Computed values

When Sr3Te2S [P-3m1] is calculated with HSE06+SOC, the intrinsic S at 900 K is -471 μV/K.

When a Nb2O5 gate dielectric on 1L-WS2 is calculated with r2SCAN with hybrid band edges (remark: a learned potential made the glass; this method failed its lab check), the conduction band discontinuity ΔEc (positive if higher in Nb2O5) is -0.134 eV.

We ran r2SCAN with HSE06 band edges on substitutional vanadium on the magnesium site in BiMg2O2(PO4) [Pnma] (on the 4c site with fractional coordinates (0.41, 0.25, 0.8)) and found that its photoluminescence linewidth at 300 K for recombination of a conduction-band electron with the defect in charge state +2 is 0.75 eV.

We ran DFT-r2SCAN on the 197Au Mössbauer spectrum of FePd3Au [C2/c] and found that its nuclear quadrupole splitting of Au is -1.02 mm/s, its principal EFG component Vzz at the Au site is -9.28 ×10²¹ V/m² and its gold electric field gradient (EFG) asymmetry parameter is 0.48.

When the 189Os Mössbauer spectrum of NpOs2Si2 [I4/mmm] is calculated with DFT-r2SCAN, the δ(Os) relative to the ¹⁸⁹Ir source is 0.06 mm/s, the e²qQ for Os is 9.76 mm/s, the principal EFG component Vzz at the Os site is 13.7 ×10²¹ V/m² and the osmium electric field gradient (EFG) asymmetry parameter is 0.09.

When ScTa6Cl18 [R-3] is calculated with DFT-r2SCAN, the cohesive energy including spin-orbit coupling is 4.56 eV/atom.

We ran r2SCAN+rVV10 with HSE06 band edges on I4/mmm Ba2ZrO4(001) on Pnnm FeSe2(101) and found that its valence band discontinuity ΔEv (positive if higher in Ba2ZrO4) is -0.41 eV and its conduction band discontinuity ΔEc (positive if higher in Ba2ZrO4) is 2.64 eV.

We ran DFT-r2SCAN on Sm3MnGaS7 [P63] and found that its mean-field ordering temperature excluding 4f moments is 342 K, its bandwidth of spin-wave excitations is 35 meV and its maximum magnon propagation speed is 17 km/s.

We ran r2SCAN+rVV10 on Pb2HgO2I2 [C2/m] and found that its root-mean-square displacement of lead along the c axis at 298 K is 0.115 Å and its root-mean-square displacement of mercury along the c axis at 298 K is 0.123 Å.

When oxygen on the sulfur site (OS) in Dy2OS2 [P21/c] (4e (0.18, 0.63, 0.58), under optimal growth conditions for forming this defect) is calculated with r2SCAN with HSE06 band edges, the formation energy with the Fermi level at midgap is 1.43 eV.

When ScNiSi3 [Cmmm] is calculated with r2SCAN+SOC (remark: The undoped crystal's own electrons and holes change the coefficient by 10 μV/K or more up to 10²¹ per cm³ at 300 K, up to 10²¹ at 600 K and up to 10²¹ at 900 K, and the second set's often at heavier doping and lower temperature too. Those values hang on the overlap, and on giving electrons and holes the same relaxation time), the intrinsic S at 300 K is 2 μV/K, the intrinsic S at 600 K is 5 μV/K and the intrinsic S at 900 K is 9 μV/K.

We ran r2SCAN+U on CrP3O9 [P21/c] (temperature: 600 K) and found that its phonon thermal conductivity is 1.7 W m⁻¹ K⁻¹, its isotope-pure lattice thermal conductivity (LTC) is 1.7 W m⁻¹ K⁻¹, its lattice contribution to the thermal conductivity with 100 nm grains is 1.5 W m⁻¹ K⁻¹, its lattice thermal diffusivity (D_lat) is 0.73 mm²/s and its anharmonic phonon line width in % of frequency (heat-capacity-weighted average) is 2.9.

When CsMo(SO4)2 [P-3] is calculated with r2SCAN+SOC, the orbital magnetic moment of molybdenum with spins along c is -0.067 μB and the Mo orbital magnetic moment (spin quantization axis along a) is -0.070 μB.

When the 197Au Mössbauer spectrum of Ca5Ag2Au2 [Cmce] is calculated with DFT-r2SCAN, the nuclear quadrupole splitting of Au is -1.27 mm/s, the principal EFG component Vzz at the Au site is -11.9 ×10²¹ V/m² and the gold electric field gradient (EFG) asymmetry parameter is 0.04.

When Li3Mg2IrO6 [C2/m] is calculated with r2SCAN shifted to the HSE06 gap, the RI at 589 nm is 1.05.

When the GaN/InxAl1−xN (x = 0.1875) interface grown on GaN(0001) is calculated with HSE06+SOC (remark: this method failed a lab check: barrier for holes), the valence band discontinuity ΔEv (positive if higher in GaN) is 0.381 eV.

We ran r2SCAN+SOC on GdCrO4 [I4122] and found that its magnetocrystalline anisotropy coefficient is 0.16 MJ/m³ and its magneto-crystalline anisotropy energy E_MCA is 0.040 meV per magnetic atom.

We ran r2SCAN with HSE06 band edges on interstitial gallium (Ga_i) in Zn2GaPN4 [I-4] (assuming phase equilibrium with the bulk decomposition products) and found that its formation energy with the Fermi level at midgap is 5.50 eV.

We ran DFT-r2SCAN on Ag2SiF6 [C2/m] and found that its 1D u_rms(Ag) at 298 K is 0.169 Å, its 1D u_rms(Si) at 298 K is 0.135 Å and its 1D u_rms(F) at 298 K is 0.191 Å.

When ScPdPtAu [I-4m2] is calculated with DFT-r2SCAN, the Au quadrupolar coupling constant CQ (absolute value) is 310 MHz and the frequency of the uppermost Au NQR line is 155 MHz.

We ran r2SCAN+SOC on Mn6NiPt [P4/mmm] and found that its magnetocrystalline anisotropy coefficient is -0.35 MJ/m³ and its magneto-crystalline anisotropy energy E_MCA is -0.040 meV per magnetic atom.

We ran DFT-r2SCAN on BaIrTeO6 [P312] and found that its Ir quadrupolar coupling constant CQ (absolute value) is 611 MHz and its frequency of the uppermost Ir NQR line is 315 MHz.

When 1L-PtSe2/In(001) is calculated with r2SCAN+rVV10, the vacuum level (VL) shift due to the added sheet is 0.793 eV.

We ran r2SCAN+rVV10 on RbAuZrS3 [P21/m] and found that its Au quadrupolar coupling constant CQ (absolute value) is 312 MHz and its frequency of the uppermost Au NQR line is 157 MHz.

When FeScIrO6 [P-31c] is calculated with r2SCAN+U, the principal EFG component Vzz at the Ir site is 1.76 ×10²¹ V/m², the iridium electric field gradient (EFG) asymmetry parameter is 0.00, the Ir quadrupolar coupling constant CQ (absolute value) is 34.7 MHz and the frequency of the uppermost Ir NQR line is 17.3 MHz.

We ran DFT-r2SCAN on ordered Ba0.5Ca0.5CO3 [P21/m] (temperature: 300 K) and found that its phonon thermal conductivity is 1.5 W m⁻¹ K⁻¹, its isotope-pure lattice thermal conductivity (LTC) is 1.5 W m⁻¹ K⁻¹, its lattice contribution to the thermal conductivity with 100 nm grains is 1.3 W m⁻¹ K⁻¹, its lattice thermal diffusivity (D_lat) is 0.74 mm²/s and its anharmonic phonon line width in % of frequency (heat-capacity-weighted average) is 3.9.

We ran DFT-r2SCAN on TiTaAuC [R3m] and found that its principal EFG component Vzz at the C site is 0.22 ×10²¹ V/m².

We ran r2SCAN+SOC on LaFeCo3B [P6/mmm] and found that its magnetocrystalline anisotropy coefficient is -1.71 MJ/m³ and its magneto-crystalline anisotropy energy E_MCA is -0.21 meV per magnetic atom.

When Mn2NiPd9 [P4/mmm] is calculated with DFT-r2SCAN, the E above hull is 22 meV per atom, the DOS(EF) is 0.84 per eV per atom and the bare electronic specific heat coefficient γ is 23.6 mJ/(mol K²).

We ran HSE06+SOC on sulvanite Cu3VS4 [P-43m] and found that its intrinsic carrier concentration ni at T = 900 K is 1.8e+15 cm⁻³.

We ran r2SCAN shifted to the HSE06 gap on CaBi(BO3)2 [R-3] and found that its RI at 589 nm (polarization ⊥ c) is 3.25 and its index of refraction along c at a wavelength of 589 nm is 2.11.

When Ca2AlRhO6 [C2/m] is calculated with DFT-r2SCAN, the spin wave stiffness D is 190 meV Å² and the exchange stiffness coefficient is 1.4 pJ/m.